Simulation summary

Calculations on a sheet of CdGeI4 (space group Pm) (3 layers) with HSE06@PBE (remark: doubtful: the step to a band edge, which was taken from another method's bands, may not hold here) yield an electron affinity χ of 3.7 eV.
With GGA-PBE, we obtain for the MnFeNi₂ (100) surface (space group #119) (3.5-Å-thick slab) (remark: not the ground state) a calculated VBM–CBM gap of 0.0 eV.
Calculations on As substituting for S (next to 1 Hg and 3 Zn) in CdHgZn₂S₄ (space group #156) (25% As-doped, under +2.4% (0001) epitaxial strain) with GGA-PBEsol yield a cell parameter a of 4.039 Å, a unit-cell parameter c of 13.25 Å, an average bond length at the dopant site (4 nearest neighbors) of 2.508 Å and an atomic volume change ΔΩ/Ω_0 of 2.956 %.
Calculations on In₃AlAsP₂Sb (space group #46) with HSE yield a calculated VBM–CBM gap of 0.9 eV.
With GGA-PBE, we obtain for a (0001) film of Ir₂Ni (approximately 13 Å thick, {111} in cubic notation, with ruthenium replacing the outermost iridium) (remark: doubtful) a density of states N(E) averaged over approximately E_F ± 0.2 eV of 1.560 states/eV per atom and a largest on-site spin moment of 0.185 μ_B.
Calculations on the (100) surface of In2AlAs3 (space group I-4m2) (6.3 Å film) with GGA-PBEsol yield an E_vac − E_VBM of 5.0 eV.
With AM05, we obtain for TaTi₃Zn₂Si₂ (space group #42) a V/N of 15 Å^3/atom.
Calculations on the Al₂PAs (11-20) surface (space group #156) (6.0-Å-thick slab) with GGA-PBE yield a surface formation energy of 0.8 J m-2.